Simulation summary

According to r2SCAN+rVV10, a (310) slab of La5 O2 Zn2 (Ima2) has an E_surf of 1.00 J/m².
At the r²SCAN level, a (102) slab of chalcopyrite BeGeAs2 shows an E_surf of 0.97 J/m².
At the r²SCAN level, a (210) slab of Ge1 Ru1 V2 (F-43m) shows an E_surf of 2.18 J/m².
According to r²SCAN, a (212) slab of Sb3 Sn1 Ti12 (Pmmm) has an E_surf of 1.59 J/m².
According to r²SCAN, the (10-11) surface of Ta5Ga2C3 (R-3m) has an E_surf of 2.40 J/m².
According to r²SCAN, the (0001) surface of MnCo2Al4 (R-3m) has an E_surf of 1.92 J/m².
At the r2SCAN+rVV10 level, a (001) slab of Pd1 Ti1 Zr1 (P4/nmm) shows an E_surf of 2.14 J/m².
At the r²SCAN level, a (10-12) slab of Mn3 Ta1 (P3m1) shows an E_surf of 2.45 J/m².
At the PBEsol level, the (21-30) surface of Rh2BiSb (P-6m2) shows an E_surf of 1.15 J/m².
According to r²SCAN, a (100) slab of O1 Ru1 Zr6 (Pmc21) has an E_surf of 1.68 J/m².
According to r²SCAN, the (311) surface of fcc Fe (Fm-3m) has an E_surf of 2.33 J/m². When Fe (γ, Fm-3m) is measured, the mean surface energy is 2.15 J/m² (high temperature, near melting point).
At the r2SCAN+rVV10 level, a (021) slab of lanthanum monogermanide (Cmcm) shows an E_surf of 0.94 J/m².
At the LDA level, a (11-20) slab of Au1 Ni1 Sn2 (P-3m1) (spin-paired calculation) shows an E_surf of 1.21 J/m².
According to r²SCAN, a (110) slab of Al8 Ca8 O19 (Cm) has an E_surf of 1.48 J/m².
At the r²SCAN level, a (110) slab of Ag2 Hg1 S4 Si1 (I-42m) shows an E_surf of 0.39 J/m².
According to r²SCAN, the (-111) surface of Y24Al7IrO48 (P1) has an E_surf of 1.12 J/m².
At the r²SCAN level, the (116) surface of ErCu2Ge2 (I4/mmm) shows an E_surf of 1.22 J/m².
According to r²SCAN, a (001) slab of Co1 Te2 Th3 (C2/m) (spin-paired calculation) has an E_surf of 0.83 J/m².
At the r²SCAN level, a (103) slab of Be1 Ga2 S4 (I-42m) shows an E_surf of 0.54 J/m².
According to r²SCAN, the (201) surface of BiPtS (P213) has an E_surf of 0.54 J/m².
At the r²SCAN level, a (11-22) slab of Pb3 Zr5 (P63/mcm) shows an E_surf of 1.38 J/m².
According to r2SCAN+rVV10, a (110) slab of ordered In0.25Al0.75Sb (P-43m) has an E_surf of 0.70 J/m².
According to r2SCAN+rVV10, a (100) slab of Ag2 K1 Te2 (P21/m) has an E_surf of 0.41 J/m².
According to r²SCAN, a (103) slab of Al1 Cd1 Zr2 (P4/mmm) has an E_surf of 1.72 J/m².
At the r²SCAN level, a (100) slab of cation-ordered rock-salt trilithium niobate shows an E_surf of 0.70 J/m².
According to r²SCAN, a (100) slab of Fe1 Mn3 (Pmmm) has an E_surf of 1.79 J/m².
According to r²SCAN, the (110) surface of Pd3S4 (Fd-3m) has an E_surf of 0.76 J/m².
At the r²SCAN level, the (10-11) surface of Ir2B3 (P63/mmc) shows an E_surf of 1.93 J/m².
According to r2SCAN+rVV10, a (001) slab of Ge6 Ni4 Sc5 (Immm) (spin-paired calculation) has an E_surf of 1.89 J/m².
At the r²SCAN level, the (111) surface of LiMgCuAl (F-43m) shows an E_surf of 0.83 J/m².
At the r2SCAN+rVV10 level, the (100) surface of beta-Ga2O3 (C2/m) shows an E_surf of 0.88 J/m².
According to r²SCAN, a (110) slab of CsCl-type RhGa has an E_surf of 1.29 J/m².